Simulation summary

Task: estimate the binary-encounter-Bethe (BEB) theory on G0W0 levels//ωB97X-D3(BJ) result for gaseous BiF5 (name: bismuth pentafluoride) (remark: not checked against measurements).
Answer: total electron impact ionisation cross-section at 500 eV 5.56 Å² and total electron impact ionisation cross-section at 1000 eV 3.54 Å²